DFT results

formula; space group; method; result
Li3TlCl6; R3; r2SCAN; "basal-plane hole effective mass 3.9 m₀; hole mass parallel to the c-axis 2.9 m₀"
Ca5Al9; #166; r2SCAN; ΔHf -0.34 eV per atom
C26H28CoF2N4O10; P-1; r2SCAN+rVV10; "average atomic basin volume of nitrogen from Bader analysis 14.4 Å3; average atomic basin volume of hydrogen from Bader analysis 4.4 Å3; average atomic basin volume of cobalt from Bader analysis 9.2 Å3; average atomic basin volume of carbon from Bader analysis 9.4 Å3; average atomic basin volume of oxygen from Bader analysis 17.0 Å3; average atomic basin volume of fluorine from Bader analysis 14.5 Å3"
HfTaP; #62; r2SCAN; "mean Bader effective charge QB of Hf 1.37 e; mean Bader effective charge QB of Ta 0.43 e; mean Bader effective charge QB of P -1.79 e"
Ir2CuB; #63; r2SCAN; "5d orbital population per Ir atom (occupied states) 7.9; occupied Ir 5d band center relative to the Fermi level -3.62 eV; 3d orbital population per Cu atom (occupied states) 9.7; occupied Cu 3d band center relative to the Fermi level -2.81 eV; 2p orbital population per B atom (occupied states) 2.5; occupied B 2p band center relative to the Fermi level -5.55 eV"
BaCa2MgAg4; #166; r2SCAN; D(EF) 0.57 per eV per atom
MgRh2Cu; #12; r2SCAN; "unscreened free-carrier plasma energy ħω_p 5.36 eV; minimum unscreened plasma energy over polarizations 3.40 eV; lowest-energy plasmon 9.52 eV; plasmonic quality factor −ε1/ε2 at 633 nm 0.46; solar absorptance at zero transmittance 32 %; visible light transmission (VLT) through a 10 nm film 22 %"
Tl3GaBr6; Cmc21; r2SCAN+rVV10; "principal EFG component Vzz at the Ga site 1.97 ×10²¹ V/m²; Ga-site field-gradient asymmetry parameter 0.53; Ga NQCC (absolute value) 8.13 MHz; highest zero-field quadrupole resonance frequency of the Ga nuclei 4.25 MHz"
C8H18N4O5; #5; r2SCAN + SOC; "VB spin splitting 0.00 meV; CB spin splitting 0.00 meV"
Na2Si3O7; C2/c; r2SCAN; "hole effective mass mh* at 6° from the (100) normal 2.0 m₀; effective hole mass parallel to b 3.6 m₀; effective mass of holes at 6° to the c-axis 4.6 m₀"
ScCu2Zn2Ga2; #12; r2SCAN; "width of the photon-energy range with hyperbolic dispersion 0.00 eV; average interband ε₂ between 800 and 2500 nm 38"
TiTa3W4; Immm; r2SCAN; average interband ε₂ between 800 and 2500 nm 33
Hf4Ni3As8; #115; r2SCAN; "unscreened plasma frequency 4.19 eV; √⟨v_F²⟩ 6.63 ×10⁵ m/s; ρ·λ 20.4 ×10⁻¹⁶ Ω m²; ħω_p,min 1.86 eV; max. plasma freq. 4.96 eV; ρ0λ along the best axis 14.9 ×10⁻¹⁶ Ω m²"
NiInNbS3; #63; HSE06; computed energy gap 0.00 eV
Sc8GeP3Te4; #166; r2SCAN; DOS(EF) (with SOC) 0.40 per eV per atom
Ba8IrPdPt2; #65; r2SCAN; "reflectance trough wavelength 430 nm; R at the reflectance dip 29 %"